Computed values

## sodium arsenide (0001) (P63/mmc) covered by niobium(110) (Im-3m)
r2SCAN+rVV10 results
remark: this method failed a lab check: work of separation
work of separation: 1.10 J/m2

## Heusler ScCu2In (space group Fm-3m)
r2SCAN meta-GGA results
bulk modulus: 109 GPa

## NaScO2(0001) (R-3m) covered by gallium selenide (0001) (P-6m2)
r2SCAN+rVV10 results
work of separation: 0.281 J/m2
closest atomic contact across the interface: 3.11 Å
interface dipole potential: 1.64 eV

## CdPSe3 on WSTe
HSE06 with r2SCAN's spin-orbit shift results
computed energy gap of WSTe: 1.65 eV
computed energy gap of CdPSe3: 2.37 eV

## molybdenum dioxide (100) (P42/mnm) on top of barium titanate (100) (Amm2)
r2SCAN+rVV10 with HSE06 band edges results
remark: this method failed a lab check: a barrier's change between two metals on one substrate
Schottky barrier to the conduction band: 2.83 eV
Schottky barrier to the valence band: 0.684 eV

## aluminum carbide (0001) (R-3m) covered by zinc chromite (111) (Fd-3m)
r2SCAN+rVV10 results
work of separation: 0.675 J/m2
closest atomic contact across the interface: 1.77 Å
interface dipole potential: 0.593 eV

## aluminum tantalate (001) (Pbcn)/germanium monosulfide (100) (Pnma) interface
r2SCAN+rVV10 with HSE06 band edges results
ΔEv (AlTaO4 relative to GeS): -4.15 eV
ΔEc (AlTaO4 relative to GeS): -0.858 eV

## CaCd2Sb2(0001) (P-3m1)/CaO2H2(0001) (P-3m1) interface
r2SCAN+rVV10 with HSE06 band edges results
ΔEv (CaCd2Sb2 relative to CaO2H2): 3.38 eV
ΔEc (CaCd2Sb2 relative to CaO2H2): -2.18 eV